First-principles data

## Co5Al2Te3 in P21/m
r²SCAN+rVV10 results
volume per atom: 17.0 Å^3/atom

## Li6Ni3Fe5CrO15 in P-1
r²SCAN+U results
ΔEf: -1.83 eV per atom

## NbV7Te8 in P-3m1
r²SCAN+rVV10 results
shear modulus μ: 47 GPa
Young modulus: 115 GPa

## Co2TaO5 in P-1, transition: Néel
HSE06 fit to orders results
MFA antiferromagnetic ordering temperature T_N by total-energy mapping with the HSE06 hybrid functional: 47 K
Curie-Weiss temperature from HSE06 energy mapping: -21 K
magnon bandwidth W from a fit to HSE06 energies of magnetic configurations: 11 meV
HSE06 magnon velocity vm by the energy-mapping method: 4.3 km/s

## Ba2La2NiAs4 in P-6m2
r²SCAN results
maximum on-site magnetic moment: 0.75 μB
spontaneous magnetization: 0.07 T
abs((N_↑ − N_↓)/(N_↑ + N_↓)) at EF: 85 %

## Mn3HTe2Br in P2221
HSE06+D3 results
maximum on-site magnetic moment: 4.32 μB
spontaneous magnetization: 0.00 T

## LiSrCl3 in Cmcm
r²SCAN0 results
remark: the crystal is unstable
width of the stable potential window against lithium: 4.12 V

## CrRuTe3 in Pm
r²SCAN+rVV10 results
remark: the magnetic order is undecided
maximum on-site magnetic moment: 3.66 μB
spontaneous magnetization: 0.35 T
abs((N_↑ − N_↓)/(N_↑ + N_↓)) at EF: 60 %
energy gain of the FM state over the most stable alternative spin configuration: 1 meV per magnetic atom

## NiAs-type manganese monotelluride
r²SCAN+rVV10 results
crystal density: 6.31 g/cm^3
energy relative to the most stable decomposition products: 12 meV atom⁻¹
atomization energy per atom: 3.54 eV per atom
measured: density = 6 g/cm³ (hexagonal, 298 K), cohesive energy = 585 kJ/mol (heats of formation)

## Zr2Ti6CrMn6Fe9 in R-3m, (01-12) facet
r²SCAN results
E_surf: 2.30 J/m^2

## MnFe5B3 in Cmcm
r²SCAN results
magnetic moment: 1.60 μB per atom

## Ti3MnC2 in P6_3/mmc
r²SCAN results
volume per atom: 12.6 Å^3/atom

## Ba3Mo2As4 in P-1
r²SCAN results
volume per atom: 29.6 Å^3/atom

## TmSc3O6 in F-43m
r²SCAN results
remark: 4f levels left out
calculated energy band gap: 3.35 eV

## Sr2Pb in Pnma
HSE06 results
calculated energy band gap: 0.26 eV

## MnCr6VTe12 in P312
r²SCAN results
calculated energy band gap: 0.00 eV

## Pd3Au5 in P-6m2
r²SCAN results
ΔEf: -0.06 eV per atom

## YMnNiSi2 in P4/nmm
r²SCAN results
shear modulus μ: 77 GPa
Young modulus: 188 GPa

## Sr3RuSb3 in P1
r²SCAN results
magnetic moment: 0.00 μB per atom

## Sr2ZnCoO4 in Pmc2_1
HSE06 results
calculated lowest direct bandgap: 3.32 eV
crystal density: 5.48 g/cm^3

## Ca5P3 in C2/m, (001) facet
r²SCAN results
E_surf: 0.74 J/m^2

## Zn3GaN3 in Cm
r²SCAN results
calculated energy band gap: 0.27 eV

## BaNi2Cl6 in P2_1/m
r²SCAN+U results
magnetic moment: 0.00 μB per atom

## YFeSiO5 in C2/c
r²SCAN results
crystal density: 4.66 g/cm^3
energy relative to the most stable decomposition products: 43 meV atom⁻¹
atomization energy per atom: 6.35 eV per atom

## IrTa2O7 in P1
r²SCAN+rVV10 results
crystal density: 9.61 g/cm^3
energy relative to the most stable decomposition products: 103 meV atom⁻¹
atomization energy per atom: 6.81 eV per atom

## Ta2VO7 in P21/c
r²SCAN+U+rVV10 results
crystal density: 7.78 g/cm^3
energy relative to the most stable decomposition products: 20 meV atom⁻¹

## Ag2GaBO4 in P4_2/mcm
r²SCAN results
magnetic moment: 0.00 μB per atom

## Ca6Mg3Al in P21/m, (010) surface
r²SCAN results
E_surf: 0.62 J/m^2

## BaZn2S3 in P4_2/mnm
r²SCAN results
crystal density: 4.48 g/cm^3
energy relative to the most stable decomposition products: 73 meV atom⁻¹
atomization energy per atom: 3.71 eV per atom

## YBiIn2O6 in P21/m
r²SCAN+rVV10 results
volume per atom: 13.2 Å^3/atom

## Sn2NbSiS6 in P-1
r²SCAN+rVV10 results
volume per atom: 23.2 Å^3/atom

## Hg3Cd4Te6I2 in Cm, (11-1) facet
r²SCAN+rVV10 results
remark: perhaps lowered by a distortion
E_surf: 0.31 J/m^2